crystal, case, functional, remark, result
defective BaTiO3 in the perovskite structure with 1 Ba vacancy and 2 Ti-site Ta per 8 f.u., "stress-free monoclinic Cm phase, most stable ordering found, pseudocubic frame with a ≤ b ≤ c", DFT (LDA), not checked against measurements; includes local shifts around the defects, average polar shift of Ti in the a direction 0.057 Å; mean Ti polar displacement ⟨ub⟩ 0.057 Å; c component of the average Ti polar displacement 0.105 Å
perovskite CaTiO3 with 2 Nb for Ti and 1 Ca vacancy in 8 formula units, "lowest arrangement found, stress-free, space group P1, pseudocubic axes a ≤ b ≤ c", DFT (LDA), not checked against measurements; includes local shifts around the defects, average polar shift of Ti in the a direction 0.012 Å; mean Ti polar displacement ⟨ub⟩ 0.042 Å; c component of the average Ti polar displacement 0.075 Å
Si-doped rutile TiO2 (1 Si replacing Ti in 8 formula units), "(110) epi layer, fully strained to IrO2, sp. gr. Cm, ideal rutile cell setting, a ≤ b", DFT (LDA), not checked against measurements; for one orientation of the dopants; undoped rutile TiO2 comes out much too soft; includes local shifts around the defects, average polar shift of Ti in the a direction 0.022 Å; mean Ti polar displacement ⟨ub⟩ 0.022 Å; c component of the average Ti polar displacement 0.221 Å
Sc-doped rutile TiO2 with 2 Sc replacing Ti and 1 O vacancy per 8 formula units, "lowest-energy ordering sampled, (110) thin film, biaxial misfit strain of -2%, Imm2 structure, undistorted rutile axes labeled so that a ≤ b", DFT (LDA), not checked against measurements; for one orientation of the dopants; undoped rutile TiO2 comes out much too soft; includes local shifts around the defects, average polar shift of Ti in the a direction 0.069 Å; mean Ti polar displacement ⟨ub⟩ 0.069 Å; c component of the average Ti polar displacement 0.000 Å; ionic polarization calculated from formal charges 9.8 μC/cm2
Te-doped rutile TiO2 (1 Te replacing Ti in 16 formula units), "stress-free, space group Cm, the ideal rutile cell's axes a ≤ b", DFT-PBEsol, not checked against measurements; functionals disagree on how polar it is; undoped rutile TiO2 comes out much too soft; includes local shifts around the defects, average polar shift of Ti in the a direction 0.015 Å; mean Ti polar displacement ⟨ub⟩ 0.015 Å; c component of the average Ti polar displacement 0.042 Å
rutile TiO2 with 2 Y for Ti and 2 interstitial Li in 8 formula units, "lowest arrangement found, stress-free, space group Ima2, the ideal rutile cell's axes a ≤ b", DFT-PBEsol, not checked against measurements; functionals disagree on how polar it is; undoped rutile TiO2 comes out much too soft; includes local shifts around the defects, average polar shift of Ti in the a direction 0.000 Å; mean Ti polar displacement ⟨ub⟩ 0.000 Å; c component of the average Ti polar displacement 0.105 Å
anatase TiO2 supercell of 8 formula units with 4 Ti replaced by Ga and 2 O vacancies, "lowest-energy config. found, stress σ = 0, s.g. P1, ideal anatase axes a ≤ b", r2SCAN+rVV10, "not checked against measurements; the anatase cell is probably only metastable; the anatase cell is partly reconstructed; an anion lies between two sites, so this means little; includes local shifts around the defects", average polar shift of Ti in the a direction 0.026 Å; mean Ti polar displacement ⟨ub⟩ 0.058 Å; c component of the average Ti polar displacement 0.127 Å; ionic polarization calculated from formal charges 23.5 μC/cm2
(110) superlattice composed of the perovskites SrTiO3 and BaTiO3, "2 and 2 cation planes in turn, stress-free, space group Pc, pseudocubic axes a ≤ b", r2SCAN+rVV10, not checked against measurements; omits the quantum motion that keeps real SrTiO3 non-polar, average polar shift of Ti in the a direction 0.085 Å; mean Ti polar displacement ⟨ub⟩ 0.085 Å; c component of the average Ti polar displacement 0.061 Å
rutile-phase TiO2 containing 1 Al in place of Ti and 1 F in place of O per 8 formula units, "lowest-energy arrangement considered, 0% biaxial epitaxial strain, (001) film, space group Cm, No. 8, ideal rutile axes ordered a ≤ b", DFT-PBEsol, not checked against measurements; undoped rutile TiO2 comes out much too soft; includes local shifts around the defects, average polar shift of Ti in the a direction 0.015 Å; mean Ti polar displacement ⟨ub⟩ 0.015 Å; c component of the average Ti polar displacement 0.057 Å
anatase cell of 8 TiO2 units in which scandium replaces 2 of the titanium atoms and chlorine replaces 2 of the oxygen atoms, "lowest-energy config. found, stress σ = 0, s.g. P1, ideal anatase axes a ≤ b", DFT (LDA), not checked against measurements; includes local shifts around the defects, average polar shift of Ti in the a direction 0.085 Å; mean Ti polar displacement ⟨ub⟩ 0.013 Å; c component of the average Ti polar displacement 0.000 Å; ionic polarization calculated from formal charges 4.1 μC/cm2
TiO2 in the rutile structure with La on 4 of the Ti sites and vacancies on 2 of the O sites in 8 formula units, "lowest arrangement found, stress-free, space group Cc, the ideal rutile cell's axes a ≤ b", r2SCAN+rVV10, not checked against measurements; the rutile cell is probably only metastable; the rutile cell is partly reconstructed; undoped rutile TiO2 comes out much too soft; includes local shifts around the defects, average polar shift of Ti in the a direction 0.007 Å; mean Ti polar displacement ⟨ub⟩ 0.007 Å; c component of the average Ti polar displacement 0.158 Å; ionic polarization calculated from formal charges 28.8 μC/cm2
perovskite-phase SrTiO3 with Hf occupying 6 of the Ti sites in 8 formula units, "one special quasirandom structure, stress-free, space group P21, pseudo-cubic axes ordered a ≤ b ≤ c", DFT-PBEsol, not checked against measurements; omits the quantum motion that keeps real SrTiO3 non-polar; includes local shifts around the defects, average polar shift of Ti in the a direction 0.000 Å; mean Ti polar displacement ⟨ub⟩ 0.000 Å; c component of the average Ti polar displacement 0.134 Å